Formula, Symmetry, System, Method, Result
Ni4RuCo3, No. 123, -, MACE-MPA-0 (machine-learned potential), C44 149.5 GPa; ν_VRH 0.283; polycrystalline longitudinal sound velocity 6.475 km s⁻¹; aggregate shear-wave velocity V_S 3.559 km s⁻¹; Debye temperature from elastic constants 524.4 K
FeMnNbSc, No. 131, -, PET-OMat-S (machine-learned potential), C44 46.13 GPa; ν_VRH 0.326; polycrystalline longitudinal sound velocity 5.798 km s⁻¹; aggregate shear-wave velocity V_S 2.945 km s⁻¹; Debye temperature from elastic constants 401.4 K
Ga3In4P6Sb, No. 160, -, r2SCAN, C44 33.91 GPa; ν_VRH 0.269; H_V (empirical estimate) 5.675 GPa; polycrystalline longitudinal sound velocity 5.030 km s⁻¹; aggregate shear-wave velocity V_S 2.826 km s⁻¹; Debye temperature from elastic constants 321.9 K
AlTaHf, No. 194, same cell size and shape as HfZrAl, r2SCAN, C44 52.01 GPa; ν_VRH 0.251; polycrystalline longitudinal sound velocity 4.116 km s⁻¹; aggregate shear-wave velocity V_S 2.372 km s⁻¹; Debye temperature from elastic constants 288.1 K
Hf3Te2Se, No. 155, -, optPBE-vdW, C44 99.87 GPa; ν_VRH 0.263; polycrystalline longitudinal sound velocity 4.161 km s⁻¹; aggregate shear-wave velocity V_S 2.360 km s⁻¹; Debye temperature from elastic constants 276.4 K
Ir2PdTa3, No. 123, -, MACE-MPA-0 (machine-learned potential), C44 101.8 GPa; ν_VRH 0.330; polycrystalline longitudinal sound velocity 4.612 km s⁻¹; aggregate shear-wave velocity V_S 2.323 km s⁻¹; Debye temperature from elastic constants 305.9 K
GdInS2, R-3m, -, MACE-MPA-0 (machine-learned potential), C44 13.98 GPa; ν_VRH 0.254; polycrystalline longitudinal sound velocity 3.373 km s⁻¹; aggregate shear-wave velocity V_S 1.936 km s⁻¹; Debye temperature from elastic constants 213.7 K
Sc2AsSb, No. 166, -, PET-OMAD-S (machine-learned potential), C44 63.89 GPa; ν_VRH 0.275; polycrystalline longitudinal sound velocity 4.934 km s⁻¹; aggregate shear-wave velocity V_S 2.750 km s⁻¹; Debye temperature from elastic constants 325.3 K
Ta2IrO6, P-3m1, on the lattice of Ru2IrO6, SevenNet-l3i5 (machine-learned potential), C44 118.8 GPa; ν_VRH 0.401; polycrystalline longitudinal sound velocity 6.037 km s⁻¹; aggregate shear-wave velocity V_S 2.452 km s⁻¹; Debye temperature from elastic constants 388.3 K
BiCdBa6Sb, No. 174, -, SevenNet-0 (machine-learned potential), C44 10.65 GPa; ν_VRH 0.334; polycrystalline longitudinal sound velocity 2.392 km s⁻¹; aggregate shear-wave velocity V_S 1.194 km s⁻¹; Debye temperature from elastic constants 112.3 K
HfIr3, Pm-3m, at 2 GPa, BEEF-vdW, C44 209.3 GPa; ν_VRH 0.263; polycrystalline longitudinal sound velocity 4.923 km s⁻¹; aggregate shear-wave velocity V_S 2.793 km s⁻¹; Debye temperature from elastic constants 370.3 K
GaNi2Ba, No. 194, -, PET-OMat-S (machine-learned potential), C44 10.73 GPa; ν_VRH 0.328; polycrystalline longitudinal sound velocity 3.776 km s⁻¹; aggregate shear-wave velocity V_S 1.911 km s⁻¹; Debye temperature from elastic constants 230.0 K
AlNaSSe, No. 160, -, SevenNet-0 (machine-learned potential), C44 24.27 GPa; ν_VRH 0.281; polycrystalline longitudinal sound velocity 5.421 km s⁻¹; aggregate shear-wave velocity V_S 2.992 km s⁻¹; Debye temperature from elastic constants 366.5 K
Ag5ScAs, No. 123, -, MACE-MPA-0 (machine-learned potential), C44 22.01 GPa; ν_VRH 0.382; polycrystalline longitudinal sound velocity 3.428 km s⁻¹; aggregate shear-wave velocity V_S 1.499 km s⁻¹; Debye temperature from elastic constants 186.4 K
Al3NiTi2, No. 166, -, MACE-MPA-0 (machine-learned potential), C44 76.28 GPa; ν_VRH 0.250; polycrystalline longitudinal sound velocity 7.281 km s⁻¹; aggregate shear-wave velocity V_S 4.202 km s⁻¹; Debye temperature from elastic constants 565.6 K
HgZnSeTe, No. 156, -, Stillinger-Weber (force field), C44 16.48 GPa; ν_VRH 0.343; polycrystalline longitudinal sound velocity 3.295 km s⁻¹; aggregate shear-wave velocity V_S 1.612 km s⁻¹; Debye temperature from elastic constants 177.6 K
Cu3Ta, No. 194, -, EAM (force field), C44 39.54 GPa; ν_VRH 0.358; polycrystalline longitudinal sound velocity 4.549 km s⁻¹; aggregate shear-wave velocity V_S 2.138 km s⁻¹; Debye temperature from elastic constants 308.7 K
Zr5Ta, P-62m, -, SevenNet-0 (machine-learned potential), C44 14.41 GPa; ν_VRH 0.457; polycrystalline longitudinal sound velocity 3.855 km s⁻¹; aggregate shear-wave velocity V_S 1.089 km s⁻¹; Debye temperature from elastic constants 131.0 K
Pt2Fe3, No. 164, -, EAM (force field), C44 29.21 GPa; ν_VRH 0.400; polycrystalline longitudinal sound velocity 4.465 km s⁻¹; aggregate shear-wave velocity V_S 1.820 km s⁻¹; Debye temperature from elastic constants 256.1 K
Cd3BeMg2Te6, No. 156, -, PET-MAD-S 1.6 (machine-learned potential), C44 10.72 GPa; ν_VRH 0.344; polycrystalline longitudinal sound velocity 3.390 km s⁻¹; aggregate shear-wave velocity V_S 1.652 km s⁻¹; Debye temperature from elastic constants 173.0 K
FeIrYB2, No. 119, -, MACE-MPA-0 (machine-learned potential), C44 75.21 GPa; ν_VRH 0.196; polycrystalline longitudinal sound velocity 5.100 km s⁻¹; aggregate shear-wave velocity V_S 3.136 km s⁻¹; Debye temperature from elastic constants 433.8 K
BiInZnTe, No. 160, -, PET-OMAD-S (machine-learned potential), C44 15.24 GPa; ν_VRH 0.306; polycrystalline longitudinal sound velocity 3.056 km s⁻¹; aggregate shear-wave velocity V_S 1.615 km s⁻¹; Debye temperature from elastic constants 167.6 K
Ta8Pt, I4/mmm, -, EAM (force field), C44 81.64 GPa; ν_VRH 0.350; polycrystalline longitudinal sound velocity 4.035 km s⁻¹; aggregate shear-wave velocity V_S 1.938 km s⁻¹; Debye temperature from elastic constants 248.0 K
Eu2NiCuAs2, P-6m2, -, MACE-MPA-0 (machine-learned potential), C44 31.57 GPa; ν_VRH 0.262; polycrystalline longitudinal sound velocity 3.902 km s⁻¹; aggregate shear-wave velocity V_S 2.217 km s⁻¹; Debye temperature from elastic constants 266.5 K